First-principles data

At the r2SCAN+U level, EuCr(PO4)2 (C2/c) shows a ⟨V_Bader⟩(Eu) of 16.0 Å3, a ⟨V_Bader⟩(Cr) of 7.4 Å3, a ⟨V_Bader⟩(P) of 2.8 Å3 and a ⟨V_Bader⟩(O) of 14.3 Å3.
At the r2SCAN meta-GGA level, Co2Zr3B2N3 (I4/mmm, no. 139) shows a modulus of the boron nuclear quadrupole coupling e²Qq/h of 0.277 MHz and a highest nuclear quadrupole resonance frequency of boron of 0.138 MHz.
At the r2SCAN+U+rVV10 level, RbV3Cl12 (P-3, no. 147) shows a theoretical band gap in the semiconducting spin channel of 4.10 eV.
According to r2SCAN meta-GGA, La2Rh3InAs4 (P-4m2, no. 115) has a ⟨V_Bader⟩(La) of 21.6 Å3, a ⟨V_Bader⟩(Rh) of 19.4 Å3, a ⟨V_Bader⟩(In) of 18.8 Å3 and a ⟨V_Bader⟩(As) of 19.6 Å3.